Computed values

the reaction MoHO2I* → MoO2I* + H* on Mo(110) was studied in RPBE//rev-vdW-DF2, where its activation barrier from the adsorbed reactant equals 0.35 eV.

the reaction Ru(cymene)(chd)* → Ru(cymene)* + chd* on Ru(10-15) (chd: 1,3-cyclohexadiene, cymene: p-cymene) was studied in rev-vdW-DF2 (remark: this method missed its lab check), where its activation barrier from the adsorbed reactant equals 0.48 eV and its energy of the transition state relative to the gas-phase reactant equals -5.18 eV.